Computed values

Task: estimate the LAK on r2SCAN geometries result for an O atom (bonded to 1 Ga and 2 Zn; 2.78 Å from the defect) at interstitial H (charge -1; as H on metal; nearest metals Zn at 1.7 Å, In at 2.0 Å, Ga at 2.4 Å, Zn at 3.0 Å and Ga at 3.1 Å) in a-InGaZnO4 obtained at a quenching rate of 3 K ps⁻¹ (remark: such values missed their lab check; a learned potential made the glass; usually not the lowest form at this charge).
Answer: quadrupole coupling C_Q of ¹⁷O 3.47 MHz